PBEsol + Boltzmann transport with a constant mean free path gives L12 TiPt3 [Pm-3m] (r2SCAN structure) (remark: the same calculation in r2SCAN missed its lab check; the mean Hall coefficient's sign depends on the scattering that is assumed; may not be converged) a low-field Hall coefficient R0 at T = 295 K of 0.209 ×10⁻¹⁰ m³/C.

r²SCAN+rVV10 gives wurtzite Al0.75Sc0.25N with Hf on 6.25% of the cation sites and compensating vacancies on 2.08% of the cation sites ((0001) film at -3% biaxial strain, one quasi-random Al32Sc12Hf3N48 cell, single domain) (remark: this method missed its lab check) an effective piezoelectric coefficient d33,f of a clamped film along the film normal of 6.93 pm/V.